Calculated properties

With rev-vdW-DF2, we obtain for SiCN2H5BrCl2 (Pmm2) (P = 0.5 GPa) a cell parameter a of 5.418 Å, a cell length b of 5.705 Å, a unit cell dimension c of 5.673 Å, a D_calc of 2.121 g/cm^3, a mean NN distance of 1.506 Å and a minimum first-shell distance around C of 1.091 Å.

Calculations on Pt2CuAl (P4/mmm) with LDA yield a cell parameter a of 3.925 Å, a unit cell dimension c of 3.473 Å, a D_calc of 14.91 g/cm^3, a mean NN distance of 2.621 Å, a minimum first-shell distance around Pt of 2.621 Å and a distance from platinum to the furthest atom in its first coordination sphere of 2.776 Å.